DFT results

electron-attachment-induced cleavage of vapor-phase SiF3Cl into neutral SiF3 and the atomic chlorine anion / r2SCAN-D4//ωB97X-D3(BJ) (remark: not checked against measurements) / thermochemical threshold at 0 K 1.36 eV
the gas-phase reaction SnF2 → SnF + F / ωB97M(2)//PBE0-D3(BJ) (remark: spin-orbit coupling is treated only roughly) / reaction enthalpy for bond cleavage at 298 K 507.8 kJ mol⁻¹
a-In–Ga–Zn–O with cation ratio In:Ga:Zn = 3:1:1, Zn atom (neighbours O at 1.88, 1.95 and 1.97 Å; H at 1.68 Å; nearest metal Zn at 2.88 Å; 1.68 Å from the defect) at an O vacancy holding one H (charge -1; as H on metal; the missing O was bonded to 3 In; nearest metals In at 1.8 Å, In at 2.0 Å, In at 2.5 Å, Zn at 2.6 Å and In at 3.6 Å) / LAK on r2SCAN geometries (remark: such values missed their lab check; a learned potential made the glass; metals trap two of the electrons, and in HSE06 such forms are almost never as stable as charge +1) / ⁶⁷Zn NMR quadrupolar coupling parameter C_Q 17.0 MHz / electric-field-gradient (EFG) asymmetry η 0.43
Rh (#225), isolated 0.67 nm thick (110) slab, slab of 5 atomic layers, ordered N adlayer (9.8 atoms/nm²) on the top surface, 300 K, transport along [1-10] / RPBE on rescaled r2SCAN geometries (remark: not checked against measurements; functionals differ widely on its moments) / ballistic conductance divided by width (Gb/W) 11.4 G₀/nm / ballistic Landauer conductance per cross-sectional area G/A 1.30 ×10¹⁵ S/m² / (G_bal/A)/(G_bal/A)_bulk 0.576 / (σ/τ)/(σ/τ)_bulk at equal constant τ 0.314 / ballistic conductance normalized to the clean-film value in the same crystallographic direction 0.765